First-principles data

- tetragonal Cu2CdSnO4 (P4mm, tetragonal): rVV10 mean density of states in a window of roughly ±0.2 eV centred on EF 0.303 states/eV per atom, spin polarisation near the Fermi level -8.97 %
- cubic Y3ScCu4 (Im-3m, cubic), +1% biaxial strain parallel to (111), zero out-of-plane strain: DFT (r2SCAN) mean density of states in a window of roughly ±0.2 eV centred on EF 0.606 states/eV per atom, energy difference ΔE with respect to the unstrained lattice 2.240 meV atom⁻¹, average in-plane stress (σxx + σyy)/2 (tensile > 0) 1.759 GPa